Computed values

## near-interface oxygen vacancy in a-Al2O3/a-In3GaZn2O8, at a depth of 0.6 Å in amorphous In3GaZn2O8 from interface 2, with 1 Al, 1 Ga and 1 In nearest neighbors
HSE06 results
remark: one site in one model; one charge is only metastable; the glass itself may hold the carrier; not converged with the cell's size; a lower structure may be missing; this method missed its lab check
(+2/+1) charge transition level above the a-In3GaZn2O8 VBM: 2.98 eV
conduction band minimum of amorphous In3GaZn2O8 minus the (+2/+1) charge transition level: -0.72 eV
(+2/+1) charge transition level above the a-Al2O3 VBM: 3.49 eV
conduction band minimum of amorphous Al2O3 minus the (+2/+1) charge transition level: 1.95 eV
(+2/0) charge transition level above the a-In3GaZn2O8 VBM: 2.63 eV
conduction band minimum of amorphous In3GaZn2O8 minus the (+2/0) charge transition level: -0.37 eV

## an O vacancy with added N near the interface of amorphous HfO2 on amorphous In3GaZn2O8, 0.1 Å into the amorphous HfO2 from interface 1
TASK results
remark: one site in one model; a metastable level in HSE06; the same calculation in HSE06 missed its lab check
(+2/+1) charge transition level above the a-In3GaZn2O8 VBM: 0.11 eV
(+1/0) charge transition level above the a-In3GaZn2O8 VBM: 1.07 eV
(0/-1) charge transition level above the a-In3GaZn2O8 VBM: 0.66 eV